DFT results

hexagonal LaPtGa (P6₃/mmc, no. 194) by DFT-r2SCAN → resistivity times mean free path, ρλ (along c) 10.98 10⁻¹⁶ Ω m²